r2SCAN+rVV10 predicts that polar orthorhombic (Pca21) ZrO2 with Sr on 3.12% of the cation sites and compensating vacancies on 1.56% of the O sites ((001) film at -3% biaxial strain, one quasi-random Zr31SrO63 cell, single domain, axis 1 the long one and 3 along the polarization as counted from fluorite) (remark: not checked against measurements) has a piezoelectric stress constant e31 of -0.56 C/m², a piezoelectric stress constant e32 of -2.35 C/m², a piezoelectric stress constant e15 of 0.00 C/m² and a piezoelectric stress constant e24 of 0.79 C/m².